r2SCAN+rVV10 run on H-passivated 4H-SiC(0001) with one H per top-layer Si atom, band of the antisymmetric Mo-O stretch of O bonded to Mo (one mode per cell) at the reacting site after the step Si-H* + MoO2Cl2 → Si-MoO2Cl* + HCl, lateral cell size 1.0 nm² (remark: the product may have lower forms) finished: average interatomic distance in the bonds that stretch = 1.680 Å, bond-projected interatomic force constant in Cartesian coordinates = 50.2 eV/Å²
HSE06 on r2SCAN geometries run on amorphous Ga₂O₃ (a-Ga₂O₃), O atom (bonded to 3 Ga at 1.83 to 1.99 Å) (the 3rd highest in coupling of 3 such), defect-free, melt-quenched sample 2 (remark: such values missed their lab check; a learned potential made the glass) finished: ¹⁷O C_Q = -4.80 MHz
transition-state theory on HSE06-D3(BJ)//r2SCAN+rVV10 run on amorphous HfO₂ surface bearing 6.7 OH groups per nm², reaction CF3COOH → O2CCF3* + H*, A = 1.19 nm², P = 10 Pa (remark: r2SCAN+rVV10 missed its lab check on sticking probabilities; no saddle was found; one patch of a glass that a learned potential made; other bonds change too; the product can fall back, so it assumes a further step that takes 1 s) finished: common logarithm of the net per-site reaction rate in s⁻¹ at 150 °C, competition from other reactions ignored = 4.4, common logarithm of the net per-site reaction rate in s⁻¹ at 250 °C, competition from other reactions ignored = 1.8, common logarithm of the net per-site reaction rate in s⁻¹ at 350 °C, competition from other reactions ignored = -0.7, common logarithm of the net per-site reaction rate in s⁻¹ at 450 °C, competition from other reactions ignored = -2.5
r²SCAN run on tantalum metal (Ta) (Im-3m), pure shear stress on the (110) plane in the [001] direction (remark: this method missed its lab check; in r2SCAN an instability sets in before the peak) finished: theoretical shear strength at the first true-stress peak = 15.8 GPa, ideal-strength-to-shear-modulus ratio = 0.217
harmonic transition-state theory on optB88-vdW//rev-vdW-DF2 run on reaction Mo(EtCp)* → Mo(cyclo[C(CH2CH2)CHCHCHCH])* + H* on Mo(110) (remark: the same calculation in rev-vdW-DF2 missed its lab check on barriers) finished: log10(k_f/s⁻¹) at 200 °C = 5.8, log10(k_f/s⁻¹) at 300 °C = 7.0, log10(k_f/s⁻¹) at 400 °C = 7.8, 300 °C reverse rate constant per site at unit coverages, log10(k/s⁻¹) = 3.8
RPBE run on 2-atom rhodium nucleus on the clean ZrN(100) surface, putative global minimum, unreacted with the surface (remark: the same calculation in r2SCAN+rVV10 missed its lab check) finished: island binding energy per atom with respect to well-separated adatoms (> 0 if bound) = 0.22 eV, binding energy of one atom to the rest of the adsorbed cluster, relative to an isolated adatom (positive if bound) = 0.44 eV, formation energy per atom with respect to bulk metal = 0.83 eV, binding energy per atom relative to free atoms (positive = bound) = 4.15 eV
RPBE//rev-vdW-DF2 run on adsorbed layer of Ti atoms on Si-terminated C54-TiSi₂(111), simulation cell of 1.36 nm² in the surface plane (remark: not checked against measurements; the surface itself rearranges; at best metastable in rev-vdW-DF2; lies above a mixture of thinner and denser layers in rev-vdW-DF2; may be far too high, as forms that rebuild the surface were set aside) finished: E_form per adsorbate (mean, 8.8 nm⁻², μ_Ti = bulk Ti) = 0.00 eV
CCSD(T)//ωB97X-D3(BJ) run on gas-phase formation of SiH(CH₃)₃ and AlH₂(CH₃) from Si(CH₃)₄ and AlH₃ via ligand exchange (remark: not checked against measurements) finished: activation enthalpy at 298 K relative to the separated reactants on the singlet surface = 93.4 kJ mol⁻¹